optB88-vdW predicts that the (001) AgRhSr$_4$ surface in C2/c (11.5 Å film) (remark: doubtful: it includes the strain energy of another functional's geometry) has an E$_{surf}$ of 0.80 J/m².

v2-sregTM predicts that WV$_2$CrN$_4$ in P$\bar{6}$m2 has an electronic density of states near the Fermi level (within about 0.4 eV) of 0.533 states/eV per atom.

DFT (r2SCAN) predicts that a vanadium-for-hafnium substitution in HfBa$_2$O$_4$ in I4/mmm (1 in 5) has a largest atomic spin magnetic moment of 0.972 μ_B.

rVV10 gives MoV$_2$Se$_6$ in C2/m a bulk modulus B$_0$ of 45 GPa.